r²SCAN gives YScIr2Ga4 (Amm2) a mean Bader charge (Y) of 1.73 e, a mean Bader charge (Sc) of 1.63 e, a mean Bader charge (Ir) of -1.73 e and a mean Bader charge (Ga) of 0.02 e.